Calculated properties

Q: What does HSE06 give for the Ag-Mg-Zn compound AgMgZn4 [P-6, hexagonal]?
A: The transverse acoustic velocity vT in polycrystalline form is 2.294 km/s and the Debye temperature (elastic) is 300.6 K.

Task: estimate the PBEsol result for ScPb2TaO6 [Amm2].
Answer: transverse acoustic velocity vT in polycrystalline form 2.438 km/s and Debye temperature (elastic) 339.8 K

Q: What does HSE06 give for the Cu-Ir compound CuIr3 [Cmmm, orthorhombic]?
A: The transverse acoustic velocity vT in polycrystalline form is 2.702 km/s and the Debye temperature (elastic) is 376.4 K.

Task: estimate the PET-OMat-S+D3(BJ) (machine-learned potential) result for Cu2ZnI3Cl [Cm].
Answer: transverse acoustic velocity vT in polycrystalline form 1.544 km/s and Debye temperature (elastic) 170.1 K

Task: estimate the PBEsol result for Cu2MnTiS2Se2 [Fmm2, orthorhombic] (remark: not the ground state).
Answer: transverse acoustic velocity vT in polycrystalline form 1.791 km/s and Debye temperature (elastic) 222.7 K

Task: estimate the PBEsol result for cadmium pyrophosphate [C2/m, monoclinic].
Answer: transverse acoustic velocity vT in polycrystalline form 2.931 km/s and Debye temperature (elastic) 422.8 K

Task: estimate the HISS+SOC result for Ag2Ga2STe3 [C2, monoclinic].
Answer: transverse acoustic velocity vT in polycrystalline form 1.880 km/s and Debye temperature (elastic) 206.6 K

Q: What does PET-OMAD-S (machine-learned potential) give for the Pd-Al-Sn compound Pd2AlSn3 [Pn-3m, cubic]?
A: The transverse acoustic velocity vT in polycrystalline form is 1.723 km/s and the Debye temperature (elastic) is 210.4 K.

Task: estimate the MACE-MPA-0 (machine-learned potential) result for ZnHgSn2As4 [I-4].
Answer: transverse acoustic velocity vT in polycrystalline form 1.698 km/s and Debye temperature (elastic) 187.6 K

Q: What does PBEsol give for Rb2TiBr2Cl4 [I4/mmm, tetragonal]?
A: The transverse acoustic velocity vT in polycrystalline form is 1.429 km/s and the Debye temperature (elastic) is 154.9 K.

Task: estimate the MACE-MPA-0+D3(BJ) (machine-learned potential) result for NaLiBaSnO4 [I-4].
Answer: transverse acoustic velocity vT in polycrystalline form 2.472 km/s and Debye temperature (elastic) 333.9 K

Q: What does PBEsol give for barium dititanate [Pmmn, orthorhombic]?
A: The transverse acoustic velocity vT in polycrystalline form is 2.977 km/s and the Debye temperature (elastic) is 400.5 K.

Q: What does PBEsol give for Cu2CdGeTeSSe2 [Cm, monoclinic]?
A: The transverse acoustic velocity vT in polycrystalline form is 2.072 km/s and the Debye temperature (elastic) is 243.5 K.

Task: estimate the PBEsol result for the Co-Pd-Ni-In compound CoPdNi2In [P3m1, trigonal].
Answer: transverse acoustic velocity vT in polycrystalline form 2.009 km/s and Debye temperature (elastic) 278.7 K

Q: What does PET-OMat-S (machine-learned potential) give for the molybdenum indium gallium oxide Mo2InGaO8 [Imm2, orthorhombic]?
A: The transverse acoustic velocity vT in polycrystalline form is 3.609 km/s and the Debye temperature (elastic) is 529.3 K.

Q: What does MACE-MPA-0 (machine-learned potential) give for the Nb-Co-Ni compound Nb2Co3Ni3 [C222, orthorhombic]?
A: The transverse acoustic velocity vT in polycrystalline form is 3.382 km/s and the Debye temperature (elastic) is 485.2 K.